| crystal | symmetry | method | remark | phonon thermal conductivity perpendicular to the c-axis at 300 K [W/mK] |
|---|---|---|---|---|
| tetragonal Ag<sub>2</sub>InBSe<sub>4</sub> | I-4 | DFT-PBEsol | doubtful | 0.776 |